1. h-BN (P6$_{3}$/mmc, No. 194), magnesium-magnesium pair (Mg$_{B}$–Mg$_{B}$), at the measured lattice, charge 0, atom: Mg with 4 N at 1.98 to 2.24 Å, part of the defect: r2SCAN ΔSCF (remark: such values missed their lab check, which had only other elements; the frozen core may make Mg's shifts 10 to 20% too large) Mg 2p XPS chemical shift vs. Mg on the B site (q = -1) 2.71 eV, initial-state contribution to the Mg 2p core-level shift relative to substitutional Mg on the B site in charge state -1 2.68 eV, core-hole screening contribution to the Mg 2p binding-energy shift with respect to substitutional Mg_B with charge -1 0.03 eV
2. β-Si3N4(0001) with 6.0 NH2 and 6.0 NH per nm², reaction B-N-H* + AlCl3 → B-N-AlCl2* + HCl (next cycle's ligand exchange; following N-H* + BCl3 → N-BCl2* + HCl and then N-BCl2* + NH3 → N-BCl(NH2)* + HCl and then N-BCl(NH2)* + NH3 → N-B(NH2)2* + HCl; the grafted B is bonded to one NH of the surface), 1.50 nm² cell: transition-state theory on rev-vdW-DF2//r2SCAN+rVV10 (remark: r2SCAN+rVV10 missed its lab check on barriers; the products lie above the transition state) lg(k/s⁻¹) for passage over the barrier from the adsorbed state at 100 °C 4.6, lg(k/s⁻¹) for passage over the barrier from the adsorbed state at 200 °C 6.4, lg(k/s⁻¹) for passage over the barrier from the adsorbed state at 300 °C 7.5, lg(k/s⁻¹) for passage over the barrier from the adsorbed state at 400 °C 8.3
3. fluorinated α-Al2O3(0001), with 15.3 F per nm², reaction Al(CF3COO)2* + F* → Al vacancy + AlF(CF3COO)2(g) at a top Al atom (originally bonded to 3 O and 3 F), 1.37 nm² cell: r2SCAN+rVV10 (remark: not checked against measurements; a state may be metastable) E$_{des}$ of the etch product 3.00 eV
4. clean Ge(001)-2x1, reaction SnCl2(g) → SnCl2* (addition to dangling bonds; the Sn atom bridges the two sites) at the two atoms of one dimer (bare Ge and bare Ge), A = 2.56 nm² per surface cell: RPBE//r2SCAN+rVV10 (remark: not checked against measurements) reaction energy ΔE, separated reactants → product -0.28 eV